Calculated properties

Q: What does SOGGA give for the PtSbSe(001) surface (P2₁3) (6.3 Å thick film)?
A: The density of states within about 0.2 eV of the Fermi energy is 0.719 states/eV per atom.

Task: estimate the r2SCAN+D3(BJ)-ATM result for Ti3Sn12S15P2Se13 (Cm) (close pair) (remark: doubtful: it includes the strain energy of another functional's geometry).
Answer: binding energy E_b of the defect pair (negative for attraction) -0.307 eV

Task: estimate the r2SCAN+rVV10 result for CaRhNiSi2 (I-4m2).
Answer: heat of formation -0.82 eV/atom

Task: estimate the DFT (r2SCAN) result for the PtBaTe(112̄0) surface (P6₃/mmc) (6.9 Å thick film).
Answer: surface energy γ 0.58 J/m²

Task: estimate the BEEF-vdW result for a neutral vacancy on the sulfur sublattice (V_S) (site 3 of 5) in ZrHf₃S₅Te₃ (Pm) (24-site supercell, all Δμ = 0 relative to the elemental phases) (remark: doubtful: it includes the strain energy of another functional's geometry).
Answer: E_form 4.13 eV

Q: What does r2SCAN+D3(BJ)-ATM+SOC give for Cu₃Nb₄ (Cmmm)?
A: The density of states within about 0.4 eV of the Fermi energy is 0.851 states/eV per atom.

Task: estimate the DFT (r2SCAN) result for a neutral vacancy on the aluminum sublattice (V_Al) (14-fold site) in Al₈Fe₄Lu (I4/mmm) (26-site supercell, all Δμ = 0 relative to the elemental phases).
Answer: E_form 2.38 eV

Q: What does DFT (PBEsol) give for the (100) surface of LaBiO2Te (I4mm) (6.1 Å film)?
A: The CBM depth below vacuum is 4.28 eV.

Q: What does r2SCAN+rVV10 give for Si substituting for Al (next to 6 Al and 4 Ni) in CaNi5Al7 (C2) (1 in 14)?
A: The substitutional energy is -0.13 eV.

Q: What does DFT (PBEsol) give for the CdCu₂SiS₂Te₂(110) surface (Fmm2) (14.4 Å thick film)?
A: The surface energy γ is 0.45 J/m².

Task: estimate the BEEF-vdW result for the AgY₃Mg₂(110) surface (P4/mmm) (7.8 Å thick film).
Answer: E_vac − E_F 3.63 eV

Task: estimate the DFT (r2SCAN) result for the CoRu₅Nb₄(110) surface (C2/m) (11.9 Å thick film).
Answer: E_vac − E_F 4.12 eV